PBEsol ΔSCF on r²SCAN+rVV10 geometries predicts that a C atom (in C12H33HfN4, which has no bond to the surface; bonded to 2 H, N and C; C-N 1.46 Å, C-C 1.51 Å) of reacted Hf(NEtMe)4 (turned into C12H33HfN4 (with H from the slab, with no bond to the surface)) on Ru(0001) fully covered with fcc-site H (adsorbed at an areal density of 0.63/nm²) (remark: its lab check passed, but had no case like this; other products may be lower; the hole is probably overscreened in this small cell) has a C 1s binding energy (referenced to the Fermi level, calibrated to one measured line) of 285.94 eV.
HSE06 ΔSCF on r²SCAN+rVV10 geometries predicts that a C atom (in C13H17O4Zr; bonded to H, 2 C and Zr; C-C 1.49 to 1.53 Å, C-Zr 2.30 Å) of the adsorbed product of the step O-Zr(MeCp)2(OMe)* + O3 → O-Zr(MeCp)(OMe)(MeCpO3)* (earlier: Zr(MeCp)2Me(OMe) binds at O-H and loses Me as CH4) on hydroxylated α-cristobalite SiO2(101) (single silanols, 4.9 OH/nm²) (adsorbed at an areal density of 0.61/nm²) (remark: its lab check passed, but had no case like this; the product may have lower forms) has a C 1s BE (vs. E_vac of the adsorbate-free surface, one-point calibration to experiment) of 289.71 eV.
PBEsol ΔSCF on r²SCAN+rVV10 geometries gives a C atom (bonded to O and 2 C, and to N of the surface) of intact adsorbed hexafluoroacetylacetone (enol) on bare AlN(10-10) (coverage 1.08 per nm²) (remark: its lab check passed, but had no case like this; at best metastable, as a reacted form is lower) a C 1s BE (vs. E_vac of the adsorbate-free surface, one-point calibration to experiment) of 293.28 eV.
RPBE ΔSCF on r²SCAN+rVV10 geometries predicts that a C atom (in C6H18N3Sn; bonded to 3 H and N; one of 6 alike) of reacted Sn(NMe2)4 (split into C6H18N3Sn (on Al) and C2H6N (on Al)) on adsorbate-free Al(111) (adsorbed at an areal density of 0.91/nm²) (remark: its lab check passed, but had no case like this; other products may be lower) has a C 1s binding energy (referenced to the Fermi level, calibrated to one measured line) of 285.42 eV.
HSE06 ΔSCF on r²SCAN+rVV10 geometries predicts that a C atom (in a molecule with no bond to the surface; bonded to 3 C) of intact adsorbed benzaldehyde on Si(100)-(2×1) with every dimer capped by one OH and one H, the OH groups aligned on one side of the row (adsorbed at an areal density of 0.85/nm²) (remark: its lab check passed, but had no case like this; the surface is metastable, as it has a lower form; at best metastable, as a reacted form is lower; less sure, as electrons probably drifted into a level that the hole pulls down) has a C 1s BE (vs. E_vac of the adsorbate-free surface, one-point calibration to experiment) of 290.27 eV.
PBEsol ΔSCF on r²SCAN+rVV10 geometries predicts that a C atom (bonded to 2 H and 2 C) of intact adsorbed Si(nPr)Cl3 on hydroxylated anatase TiO2(001), with 4.7 terminal OH per nm² (coverage 0.78 per nm²) (remark: its lab check passed, but had no case like this; the real surface's full reconstruction is left out) has a C 1s BE (vs. E_vac of the adsorbate-free surface, one-point calibration to experiment) of 289.90 eV.
PBEsol ΔSCF on r²SCAN+rVV10 geometries gives a C atom (bonded to 3 H and S; one of 2 alike) of intact adsorbed Me2S2 on bare Cu(111) (coverage 1.14 per nm²) (remark: its lab check passed, but had no case like this; at best metastable, as a reacted form is lower) a C 1s binding energy (referenced to the Fermi level, calibrated to one measured line) of 285.40 eV.
HSE06 ΔSCF on r²SCAN+rVV10 geometries gives a C atom (in C3H9Si; bonded to 3 H and Si; one of 3 alike) of reacted SiMe3Cl (split into C3H9Si (on O) and Cl (on La)) on hydroxylated hexagonal La2O3(0001), with 10.0 OH per nm² (coverage 0.83 per nm²) (remark: its lab check passed, but had no case like this; one of several forms of this termination; the surface is metastable, as it has a lower form; other products may be lower; a little less sure, as it converged slowly) a C 1s BE (vs. E_vac of the adsorbate-free surface, one-point calibration to experiment) of 287.88 eV.
r²SCAN ΔSCF on r²SCAN+rVV10 geometries gives a C atom (bonded to 3 H and C) of intact adsorbed EtCOOH on fluorinated monoclinic HfO2(-111), with 18.3 F per nm² (coverage 0.76 per nm²) (remark: its lab check passed, but had no case like this; the surface is metastable, as it has a lower form; a bond of the surface opens) a C 1s BE (vs. E_vac of the adsorbate-free surface, one-point calibration to experiment) of 290.99 eV.
r²SCAN ΔSCF on r²SCAN+rVV10 geometries predicts that a C atom (bonded to 3 H, and to Si of the surface) of intact adsorbed GaMe3 on bare (10-10) β-Si3N4 (adsorbed at an areal density of 0.76/nm²) (remark: its lab check passed, but had no case like this; partly dissociated, with a bond stretched by over 18%; at best metastable, as a reacted form is lower; less sure, as electrons probably drifted into a level that the hole pulls down) has a C 1s BE (vs. E_vac of the adsorbate-free surface, one-point calibration to experiment) of 291.57 eV.
r²SCAN ΔSCF on r²SCAN+rVV10 geometries gives a C atom (in C2H6In; bonded to 3 H and In; one of 2 alike) of the adsorbed product of the step InMe3 → InMe2* + Me* on clean TiN(100) surface (adsorbed at an areal density of 0.86/nm²) (remark: its lab check passed, but had no case like this; the product may have lower forms) a C 1s binding energy (referenced to the Fermi level, calibrated to one measured line) of 283.76 eV.
PBEsol ΔSCF on r²SCAN+rVV10 geometries gives a C atom (bonded to N and 3 C; one of 2 alike) of intact adsorbed SiH2(NHtBu)2 on adsorbate-free Mo(110) (adsorbed at an areal density of 0.65/nm²) (remark: its lab check passed, but had no case like this; at best metastable, as a reacted form is lower) a C 1s binding energy (referenced to the Fermi level, calibrated to one measured line) of 286.51 eV.